Compound  Symmetry  System  Theory  Result
cubic Ca3AsBr3  Pm-3m  -  GGA-PBEsol  lowest optical phonon frequency at Γ (imaginary shown as negative) 38.61 cm⁻¹; ⟨ε∞⟩ 5.334; directionally averaged long-wavelength refractive index 2.309; Δn (ne − no) 0.000
rhombohedral Ca2AgO6I  R3  ε_[1-100] = +3%, uniaxial  HSE  theoretical direct band gap 2.909 eV
trigonal Zn2Cd4SeTe5  P3m1  +3% biaxial (0001) strain at constant perpendicular cell length  CHGNet 0.3.0 (machine-learned potential)  E(ε) − E(0) 11.98 meV/atom; mean in-plane normal stress in the tension-positive convention 1.877 GPa
monoclinic BaAlGaO4  Cc  -  AK13  ⟨ε∞⟩ 2.837; directionally averaged long-wavelength refractive index 1.684